First-principles data

monoclinic Zr$_{2}$TaNbC$_{2}$N$_{2}$ (Pm, no. 6), (1,1) superlattice by PET-OMat-S (machine-learned potential) → bulk modulus 256 GPa